Computed values

| Crystal | Case | Functional | Remark | Calculated band gap of the slab (before the kick) [eV] |
|---|---|---|---|---|
| rearranged form of bare monoclinic HfO2(001), then modified (O replaced by 2 Cl: 2.8 per nm²) | recoil ejection of HfCl from the surface, kick along the outward normal to the group HfCl as a whole with ligands that it shared with its neighbours, which has 5 Hf-O, 1 Hf-Cl and 1 Cl-Hf bonds to the surface and whose Hf lies 3.62 Å below the highest atom, 1.06 nm² cell at 0 K | r2SCAN | on a coarse k-mesh that may miss the band edges | 4.29 |